Crystal & Symmetry & Theory & Maximum thickness-shear electromechanical coupling coefficient k² [%] & Largest effective transverse piezoelectric coefficient of a clamped film [C/m2] & Largest energy harvesting figure of merit e$_{31}$,f²/ε [GPa] \\
\hline
silver manganese tin sulfide Ag$_2$MnSnS$_4$ & I$\bar{4}$ & r2SCAN and HSE06 & 7.6 & 0.39 & 2.0 \\
HfNbP$_3$O$_{12}$ & R3c & DFT-r2SCAN & 0.2 & 0.12 & 0.17 \\
calcium molybdenum oxide Ca$_2$MoO$_5$ & C2 & DFT-r2SCAN & 5.3 & 0.57 & 5.1 \\
Ga$_2$Se$_2$S & Cc & DFT-r2SCAN & 1.2 & 0.16 & 0.24 \\
Al$_5$P$_3$Se$_3$ & Pmm2 & DFT-r2SCAN & 1.3 & 0.18 & 0.41 \\
ZnAlBS4 & I-4 & DFT-r2SCAN & 0.6 & 0.18 & 0.49 \\
silver tetraiodomercurate(II) (Ag$_2$HgI$_4$) & I$\bar{4}$ & r2SCAN+rVV10 and r2SCAN & 15.6 & 0.38 & 1.7 \\
magnesium scandium molybdenum oxide MgSc$_2$MoO$_6$ & P1 & r2SCAN+U and HSE06 & 1.1 & 0.48 & 1.8 \\
cesium beryllium borate fluoride (CsBe$_2$(BO$_3$)F$_2$) & R32 & DFT-r2SCAN & 0.0 & 0.02 & 0.01 \\
CrZnSF$_5$ & P1 & r2SCAN+U and HSE06 & 3.1 & 0.30 & 1.7 \\
Al$_3$AgAs$_2$Se$_2$ & P$\bar{4}$m2 & DFT-r2SCAN & 0.3 & 0.09 & 0.1 \\
chalcopyrite BeGeN$_2$ & - & DFT-r2SCAN & 0.1 & 0.11 & 0.1 \\
CaFe$_2$Ti$_2$P$_6$O$_{24}$ & R3 & r2SCAN+U and HSE06 & 1.1 & 0.65 & 2.1 \\
dysprosium gallium oxide Dy$_3$GaO$_6$ & Cmc2$_1$ & DFT-r2SCAN & 1.7 & 0.39 & 1.3 \\
zirconium nickel antimonide Zr$_3$Ni$_3$Sb$_4$ & I$\bar{4}$3d & DFT-r2SCAN & 4.7 & 1.34 & 4.3 \\
LaGaOS2 & Pca21 & DFT-r2SCAN & 0.4 & 0.16 & 0.22 \\
Sb$_5$O$_{10}$P & P2$_1$2$_1$2$_1$ & DFT-r2SCAN & 1.5 & 0.28 & 0.34 \\
SnGa$_4$Sb$_2$Te & I$\bar{4}$2m & r2SCAN+rVV10 and r2SCAN & 1.5 & 0.30 & 0.6 \\
C$_6$H$_{15}$BrN$_3$NaO$_3$ & P31c & r2SCAN+rVV10 and r2SCAN & 0.3 & 0.04 & 0.04 \\
lithium niobium oxide Li$_3$Nb$_4$O$_{12}$ & P1 & r2SCAN and HSE06 & 55.1 & 5.28 & 43.7 \\
cadmium zinc selenide CdZnSe$_2$ & Pmn2$_1$ & r2SCAN+rVV10 and r2SCAN & 1.5 & 0.26 & 0.8 \\
AgAsO$_2$ & C2 & DFT-r2SCAN & 3.9 & 0.30 & 1.2 \\
Na$_3$P$_3$O$_6$N$_3$H$_3$·H$_2$O & C2 & DFT-r2SCAN & 1.1 & 0.11 & 0.24 \\
Ga2SeS2 & I41md & r2SCAN+rVV10 and r2SCAN & 0.6 & 0.14 & 0.35 \\
lanthanum manganese gallium sulfide La$_3$MnGaS$_7$ & P6$_3$ & r2SCAN and HSE06 & 17.7 & 1.41 & 7.9 \\
SrPbSiO4 & P212121 & DFT-r2SCAN & 1.0 & 0.32 & 0.58 \\
GaSiAsTe & P3m1 & r2SCAN+rVV10 and r2SCAN & 0.7 & 0.15 & 0.2 \\
NbCu$_3$Se$_2$S$_2$ & Cmm2 & DFT-r2SCAN & 1.3 & 0.15 & 0.38 \\
NbMnLaBaO$_6$ & P1 & r2SCAN+U and HSE06 & 3.0 & 0.84 & 2.2 \\
mercury(II) sulfate (HgSO$_4$) & Pmn2$_1$ & DFT-r2SCAN & 11.2 & 0.80 & 6.1 \\
Be5Te3Se2 & I-4m2 & DFT-r2SCAN & 1.8 & 0.28 & 1.1 \\
PtP$_2$S$_6$ & C2 & r2SCAN+rVV10 and r2SCAN & 0.9 & 0.25 & 0.63 \\